Computed values

Within r2SCAN+rVV10 shifted to the HSE06 gap, monoclinic C₂H₆KO₆P (P2₁/c) is found to have a refractive index at long wavelengths of 1.55, an electronic permittivity of 2.39, a refractive index at 589 nm of 1.56, a birefringence at long wavelengths of 0.065, a birefringence at 589 nm of 0.067 and a Abbe number of 68.

Within r2SCAN+rVV10 shifted to the HSE06 gap, monoclinic C₃H₉N₉O (P2₁) is found to have a refractive index at long wavelengths of 1.71, an electronic permittivity of 2.92, a refractive index at 589 nm of 1.73, a birefringence at long wavelengths of 0.174, a birefringence at 589 nm of 0.188 and a Abbe number of 38.